Computed values

tetragonal W₅NbRh₂ (space group P4̄m2, #115)
functional: GGA-PBEsol
bulk modulus: 296 GPa